- WTeMo₂O₁₂ [Imm2]: LDA (remark: doubtful: the cell and its end members may not have kept one structure) ΔH_mix relative to WMoO₆ (Imma) and TeMoO₆ (Imma) -4.857 meV atom⁻¹